Calculated properties

At the binary-encounter-Bethe (BEB) theory on G0W0 levels//ωB97X-D3(BJ) level, gaseous In(C5Me5) (name: (pentamethylcyclopentadienyl)indium) (remark: not checked against measurements) shows a Maxwellian electron-impact ionization rate coefficient at Te = 2 eV of 1.9e-15 m³/s, a Maxwellian electron-impact ionization rate coefficient at Te = 3 eV of 1.1e-14 m³/s, a Maxwellian electron-impact ionization rate coefficient at Te = 5 eV of 5.5e-14 m³/s and a Maxwellian electron-impact ionization rate coefficient at Te = 10 eV of 2.5e-13 m³/s.

According to r2SCAN+rVV10, a surface N atom (bonded to 5 Ti, and to In of the adsorbate; 0.1 Å below the adsorbate-free surface's top heavy atom) beside the adsorbed product of the step InMe3 → InMe2* + Me* on bare TiN(100) (coverage 0.86 per nm²) (remark: the product may have lower forms) has a length of the shortest nitrogen–titanium bond of 2.09 angstrom, a largest bond length d(N–Ti) of 2.21 angstrom and a N–In bond length to the adsorbate of 2.45 angstrom.